Task: estimate the revTPSS result for Y2In3AlN6 (Cm) (on the lattice of Y2Sc3AlN6) (remark: doubtful).
Answer: harmonic average of the effective mass of holes over crystal directions 0.276 m₀

Q: What does PBEsol+U give for ordered SnHf0.5Ti0.5O3 (Amm2) (with the lattice vectors of Pb2HfTiO6)?
A: The harmonic average of the effective mass of holes over crystal directions is 0.514 m₀.

Task: estimate the DFT-LDA result for Cs2NaLaCl6 (P4/mmm) (at 8 GPa) (remark: doubtful).
Answer: harmonic average of the effective mass of holes over crystal directions 2.808 m₀

Task: estimate the revPBE result for ordered Ba0.5Sr0.5TiO3 (P4mm) (+1.6% [110] uniaxial strain) (remark: doubtful).
Answer: harmonic average of the effective mass of holes over crystal directions 1.169 m₀

Q: What does GLLB-SC give for ordered Mg0.25Cd0.375Hg0.375Se (P222)?
A: The harmonic average of the effective mass of holes over crystal directions is 0.253 m₀.

Q: What does DFT (PBE) give for Ba2LaNbS6 (C2/m) (-0.8% (001) biaxial strain)?
A: The harmonic average of the effective mass of holes over crystal directions is 1.541 m₀, the energy relative to the unstrained structure is 0.770 meV/atom and the average in-plane stress (σxx + σyy)/2 (tensile > 0) is -0.515 GPa.

Q: What does DFT (PBEsol) give for Mg3Zn5S4Se4 (Pm) (+0.75% uniaxial strain along [010])?
A: The harmonic average of the effective mass of holes over crystal directions is 0.391 m₀, the energy relative to the unstrained structure is 0.227 meV/atom and the uniaxial tensile stress (negative in compression) is 0.500 GPa.

Q: What does r2SCAN+D4 give for BiBrO (Pnma) ((001) in-plane biaxial strain of +2.25%, no out-of-plane cell relaxation)?
A: The harmonic average of the effective mass of holes over crystal directions is 1.183 m₀.

Q: What does GLLB-SC give for B2PSb (R3m)?
A: The harmonic average of the effective mass of holes over crystal directions is 0.257 m₀.

Task: estimate the PBE+SOC result for ordered Mg0.5Cd0.5Te (P3m1) ((0001) in-plane biaxial strain of +1.5%, no out-of-plane cell relaxation).
Answer: harmonic average of the effective mass of holes over crystal directions 0.233 m₀

Q: What does DFT (PBEsol) give for BiS3Sb (Cc)?
A: The harmonic average of the effective mass of holes over crystal directions is 0.650 m₀.

Task: estimate the DFT (PBE) result for F8MgMn3 (Immm) (remark: doubtful).
Answer: harmonic average of the effective mass of holes over crystal directions 3.853 m₀

Q: What does DFT (PBE) give for GeSi2N4 (P21/m)?
A: The harmonic average of the effective mass of holes over crystal directions is 1.152 m₀.

Task: estimate the rev-vdW-DF2 result for ordered AlSe0.75S0.25 (P3m1) (with the lattice vectors of Ga4Se3S).
Answer: harmonic average of the effective mass of holes over crystal directions 0.402 m₀

Task: estimate the PBE+D3(BJ) result for InS (P6_3/mmc) (with the lattice vectors of InSe).
Answer: harmonic average of the effective mass of holes over crystal directions 0.264 m₀, polycrystalline shear modulus in the Voigt-Reuss-Hill approximation 9.89 GPa, modulus of elasticity (Hill average) 22.70 GPa, second-order elastic constant C11 54.77 GPa and second-order elastic constant C12 11.74 GPa

Task: estimate the DFT (PBE) result for BiLa2O6Ti (R3) (remark: doubtful).
Answer: harmonic average of the effective mass of holes over crystal directions 3.094 m₀